- GdZnSn in P3m1, element: H: the filling of voids (a learned potential's choice of filling) number of H atoms inserted per formula unit 1